Simulation summary

| crystal | space group | method | result |
|---|---|---|---|
| Ti₂Nb₂C₃N | Cmmm, orthorhombic | PBEsol | electronic density of states near the Fermi level (within about 0.2 eV) 0.326 states/eV per atom; arithmetic mean of the Voigt and Reuss shear moduli 205.2 GPa; modulus of elasticity (Hill average) 500.9 GPa; polycrystalline Poisson's ratio ν (Hill average) 0.221; longitudinal sound velocity vl (polycrystalline) 9.285 km s⁻¹; transverse elastic wave velocity in the polycrystal 5.558 km s⁻¹ |
| PdAgCu | P3m1, trigonal | AM05 | electronic density of states near the Fermi level (within about 0.2 eV) 0.411 states/eV per atom; mean magnitude of the group velocity on the Fermi surface 7.332 10⁵ m/s |